Simulation summary

r²SCAN gives migration of the Ni interstitial in TaB2 (P6/mmm, #191) (remark: not checked against measurements; the ideal crystal is unstable in this method) an energy of the true interstitial relative to the lowest-energy configuration, in which it occupies a host site of 2.84 eV.